Calculated properties

## K2NaPO4 [I-4]
DFT (PBEsol) results
mass per unit volume: 2.630 g/cm³
average nearest-neighbor distance ⟨d_NN⟩: 1.948 angstrom
a: 5.923 angstrom
c-axis lattice parameter: 7.063 angstrom
average nearest-neighbor distance at the 4-coordinate P site: 1.560 angstrom

## θ-Ni2Si
DFT (PBEsol) results
mass per unit volume: 7.583 g/cm³
average nearest-neighbor distance ⟨d_NN⟩: 2.308 angstrom
a: 3.869 angstrom
c-axis lattice parameter: 4.915 angstrom
average nearest-neighbor distance at the 8-coordinate Ni site: 2.467 angstrom
experiment: density = 7.91 g/cm³ (θ, hexagonal, high-temperature), a = 3.805, c = 4.89 Å (Ni2In type, high-temperature θ form)